Formula  Space group  Theory  Remark  Result
ordered Na2S0.5Se0.5  Amm2, #38  DFT (r2SCAN)  -  hole conductivity effective mass (directional harmonic mean) 0.563 m0
lanthanum iron aluminum oxide (La3FeAl2O9)  P4/mmm, #123  DFT (LDA)  doubtful  max. atomic spin moment m_s 2.212 μB
BBe2F2O3Rb  R32, #155  DFT (LDA)  -  hole conductivity effective mass (directional harmonic mean) 2.487 m0
rock-salt CTi  Fm-3m, #225  revPBE  -  total density of states (TDOS) at E_F 0.153 states/eV per atom; mean magnitude of the group velocity on the Fermi surface 5.708 10⁵ m/s